1. amorphous HfO2 with 6.7 OH per nm², carrying the product of Ru(chd)(CO)3 → Ru(chd)(CO)2* + CO, reaction Ru(chd)(CO)2* + H2 → RuH(CO)2(chd·H)* (and then RuC8H10O2 leaves to the gas), 1.19 nm² cell, gas at 10 Pa: transition-state theory on ωB97M-V//r2SCAN+rVV10 (remark: not checked against measurements; a higher saddle may lie on the way; a lower path may exist; an upper limit; one patch of a glass that a learned potential made) log10 of the site-normalized net reaction rate in s⁻¹ at 150 °C, with competing channels neglected -5.9, log10 of the site-normalized net reaction rate in s⁻¹ at 250 °C, with competing channels neglected -4.0, log10 of the site-normalized net reaction rate in s⁻¹ at 350 °C, with competing channels neglected -2.7, log10 of the site-normalized net reaction rate in s⁻¹ at 450 °C, with competing channels neglected -1.8
2. clean ruthenium (0001) surface, reaction MeSO3H → CH3O3S* + H* (by C-H scission; MeSO3H = methanesulfonic acid), in-plane cell area 1.01 nm², pressure of the gas 10 Pa: transition-state theory on rev-vdW-DF2//r2SCAN+rVV10 (remark: this method missed its lab check on sticking probabilities; a lower, reacted state exists; assumes that the H is carried off; with estimated vibrations) log10 of the site-normalized net reaction rate in s⁻¹ at 150 °C, with competing channels neglected 3.5, log10 of the site-normalized net reaction rate in s⁻¹ at 250 °C, with competing channels neglected 2.8, log10 of the site-normalized net reaction rate in s⁻¹ at 350 °C, with competing channels neglected 2.3, log10 of the site-normalized net reaction rate in s⁻¹ at 450 °C, with competing channels neglected 2.0